Calculated properties

HSE06 on r²SCAN geometries gives a Zn atom (bonded to 4 O at 1.89 to 2.12 Å) in amorphous indium-zinc oxide (1:2 In:Zn) (defect-free, quenched sample 5) (remark: such values missed their lab check; a learned potential made the glass) a ⁶⁷Zn C_Q of -14.7 MHz.
LAK on r²SCAN geometries predicts that a Zn atom (bonded to 3 O; to 4 O without the defect; 2.28 Å from the defect) at an O vacancy holding one H (charge +1; as H on metal; the missing O was bonded to 1 In and 3 Zn; nearest metals In at 2.0 Å, Zn at 2.1 Å, Zn at 2.3 Å, Zn at 3.1 Å and Zn at 3.2 Å) in amorphous indium-zinc oxide (1:5 In:Zn) (remark: such values missed their lab check; a learned potential made the glass) has a ⁶⁷Zn C_Q of 43.9 MHz.